Simulation summary

Compound; Case; Method; Remark; Hf···O separation of the attacked centre and the leaving atom [angstrom]; r(Hf_attacked–O_molecule) [angstrom]; d(O_molecule–H_transferred) [angstrom]; Separation between the departing oxygen and the hydrogen being transferred [angstrom]
amorphous HfO₂ network; reaction Hf-O + CH3OH → Hf-OCH3 + H-O of one molecule with one Hf-O bond, single site picked for low TS energy, d(Hf–O) = 1.92 Å, attacked Hf coordination 7 O, leaving O coordination 2 Hf, ∠Hf–O–Hf = 113°, results for the product; r2SCAN+rVV10; "a learned potential made the glass; other bonds change too; the molecule falls apart with no barrier; the attacked bond doesn't fully break"; 2.07; 2.18; 2.11; 0.97